Simulation summary

| Formula | Space group | System | Method | Remark | Result | lab value |
|---|---|---|---|---|---|---|
| PtRhGe2 | Pmn21, #31 | Ru incorporated on the Rh sublattice (Ru(Rh)), 1 in 8 | MACE-MPA-0 (machine-learned potential) | - | substitution energy 0.54 eV | - |
| calcium hexafluorotitanate(0 0 1) surface | Fm-3m, #225 | 8.2 Å film | r2SCAN | - | surface energy 0.30 J/m2 | - |
| BiInRb2Br4Cl2 | P1, #1 | - | HLE16 | - | mean electron effective mass 0.59 m_e | - |
| TiHfSSe2Te | Pm, #6 | - | vdW-DF-C09 | - | density of states within about 0.4 eV of the Fermi level 0.289 states/eV per atom | - |
| Li2KSbSe4(1 0 0) surface | I-42m, #121 | 3.5 Å film | HSE06 | - | mean distance to the nearest neighbour 2.598 Å; distance between the film's outermost nuclei 2.678 Å; shortest distance between two atoms 2.452 Å | - |
| MnRbI3 | P-1, #2 | neutral Li at an interstitial site (Li(i)), 30-atom cell, from the pure elements | HSE06 | doubtful: it includes the strain energy of another functional's geometry | formation energy 0.48 eV | - |
| BiSb5Te8 | Immm, #71 | - | r2SCAN | - | theoretical band gap 0.00 eV | - |
| chalcopyrite copper gallium diselenide | - | Cd incorporated on the Cu sublattice (Cd(Cu)), 1 in 10 | HSE06 | - | theoretical widest gap near the Fermi level 1.162 eV; theoretical gap between filled and empty levels 0.000 eV | undoped CuGaSe2 (chalcopyrite, I-42d): band gap = 1.67 eV (direct) |